First-principles data

* single gas-phase pair of neutral Se and Xe atoms, lowest-lying state found, measured from the free-atom dissociation limit: scalar-relativistic PBE0 (remark: not checked against measurements) interaction energy (0.3 Å apart) 10730.9 eV, interaction energy (0.35 Å apart) 7310.1 eV, interaction energy (0.4 Å apart) 5086.9 eV, interaction energy (0.45 Å apart) 3589.4 eV, interaction energy (0.5 Å apart) 2621.3 eV, interaction energy (0.6 Å apart) 1504.2 eV
* single gas-phase pair of neutral Li and Be atoms, lowest-lying state found, measured from the free-atom dissociation limit: scalar-relativistic CCSD(T) (remark: not checked against measurements) interaction energy (2 Å apart) 0.257 eV, interaction energy (2.2 Å apart) -0.098 eV
* single gas-phase pair of neutral Li and Cs atoms, lowest-lying state found, measured from the free-atom dissociation limit: scalar-relativistic MP2 (remark: not checked against measurements) interaction energy (3 Å apart) -0.216 eV
* single gas-phase pair of neutral P and Ga atoms, lowest-lying state found, measured from the free-atom dissociation limit: scalar-relativistic Hartree-Fock (remark: not checked against measurements) interaction energy (0.5 Å apart) 916.6 eV, interaction energy (0.6 Å apart) 522.2 eV, interaction energy (0.7 Å apart) 293.3 eV, interaction energy (0.8 Å apart) 172.0 eV, interaction energy (0.9 Å apart) 106.5 eV, interaction energy (1 Å apart) 68.95 eV
* single gas-phase pair of neutral P and Pd atoms, lowest-lying state found, measured from the free-atom dissociation limit: scalar-relativistic ωB97M-V (remark: not checked against measurements) interaction energy (0.25 Å apart) 7486.7 eV, interaction energy (0.3 Å apart) 4952.5 eV, interaction energy (0.35 Å apart) 3449.0 eV, interaction energy (0.4 Å apart) 2426.3 eV, interaction energy (0.45 Å apart) 1734.3 eV, interaction energy (0.5 Å apart) 1271.6 eV
* single gas-phase pair of neutral Be and Rh atoms, lowest-lying state found, measured from the free-atom dissociation limit: scalar-relativistic PBE0 (remark: not checked against measurements) interaction energy (1.5 Å apart) -0.339 eV, interaction energy (1.6 Å apart) -1.433 eV
* single gas-phase pair of neutral Br and Zr atoms, lowest-lying state found, measured from the free-atom dissociation limit: scalar-relativistic PBE0 (remark: not checked against measurements) interaction energy (0.3 Å apart) 8848.4 eV, interaction energy (0.35 Å apart) 5935.4 eV, interaction energy (0.4 Å apart) 4118.8 eV, interaction energy (0.45 Å apart) 2984.4 eV, interaction energy (0.5 Å apart) 2196.3 eV, interaction energy (0.6 Å apart) 1169.0 eV
* single gas-phase pair of neutral B and Sn atoms, lowest-lying state found, measured from the free-atom dissociation limit: scalar-relativistic PBE0 (remark: not checked against measurements) interaction energy (1.5 Å apart) 3.896 eV, interaction energy (1.6 Å apart) 1.520 eV, interaction energy (1.8 Å apart) -1.334 eV, interaction energy (2 Å apart) -2.546 eV
* an isolated pair of neutral Na and Xe atoms, lowest electronic state found, relative to the separate atoms: scalar-relativistic MP2 (remark: not checked against measurements) interaction energy (0.6 Å apart) 677.4 eV, interaction energy (0.7 Å apart) 424.1 eV, interaction energy (0.8 Å apart) 264.3 eV, interaction energy (0.9 Å apart) 166.2 eV, interaction energy (1 Å apart) 107.9 eV, interaction energy (1.1 Å apart) 72.83 eV
* single gas-phase pair of neutral Ge and Rh atoms, lowest-lying state found, measured from the free-atom dissociation limit: scalar-relativistic r²SCAN (remark: not checked against measurements) interaction energy (1.3 Å apart) 34.92 eV, interaction energy (1.4 Å apart) 19.82 eV, interaction energy (1.5 Å apart) 10.33 eV, interaction energy (1.6 Å apart) 4.383 eV, interaction energy (1.8 Å apart) -1.515 eV, interaction energy (2 Å apart) -3.383 eV
* an isolated pair of neutral Na and Ga atoms, lowest electronic state found, relative to the separate atoms: scalar-relativistic PBE0 (remark: not checked against measurements) interaction energy (1 Å apart) 54.80 eV, interaction energy (1.1 Å apart) 34.96 eV, interaction energy (1.2 Å apart) 23.12 eV, interaction energy (1.3 Å apart) 15.80 eV, interaction energy (1.4 Å apart) 11.10 eV, interaction energy (1.5 Å apart) 7.936 eV
* single gas-phase pair of neutral Xe and Pb atoms, lowest-lying state found, measured from the free-atom dissociation limit: scalar-relativistic MP2 (remark: not checked against measurements; lacks spin-orbit coupling, which matters here) interaction energy (3.25 Å apart) -0.098 eV
* an isolated pair of neutral Ge and Rb atoms, lowest electronic state found, relative to the separate atoms: scalar-relativistic CCSD(T) (remark: not checked against measurements) interaction energy (0.9 Å apart) 221.8 eV, interaction energy (1 Å apart) 145.8 eV, interaction energy (1.1 Å apart) 98.26 eV, interaction energy (1.2 Å apart) 66.94 eV, interaction energy (1.3 Å apart) 45.84 eV, interaction energy (1.4 Å apart) 31.55 eV
* single gas-phase pair of neutral Al and Mo atoms, lowest-lying state found, measured from the free-atom dissociation limit: scalar-relativistic r²SCAN (remark: not checked against measurements) interaction energy (0.5 Å apart) 1071.5 eV, interaction energy (0.6 Å apart) 599.8 eV, interaction energy (0.7 Å apart) 365.7 eV, interaction energy (0.8 Å apart) 236.6 eV, interaction energy (0.9 Å apart) 156.5 eV, interaction energy (1 Å apart) 102.8 eV
* single gas-phase pair of neutral Cr and La atoms, lowest-lying state found, measured from the free-atom dissociation limit: scalar-relativistic MP2 (remark: not checked against measurements) interaction energy (0.4 Å apart) 3984.8 eV, interaction energy (0.45 Å apart) 2849.8 eV, interaction energy (0.5 Å apart) 2037.5 eV, interaction energy (0.6 Å apart) 1094.1 eV, interaction energy (0.7 Å apart) 638.0 eV, interaction energy (0.8 Å apart) 390.9 eV
* single gas-phase pair of neutral Si and Ni atoms, lowest-lying state found, measured from the free-atom dissociation limit: scalar-relativistic PBE0 (remark: not checked against measurements) interaction energy (0.2 Å apart) 7480.6 eV, interaction energy (0.25 Å apart) 4743.8 eV, interaction energy (0.3 Å apart) 3094.1 eV, interaction energy (0.35 Å apart) 2095.6 eV, interaction energy (0.4 Å apart) 1460.6 eV, interaction energy (0.45 Å apart) 1045.2 eV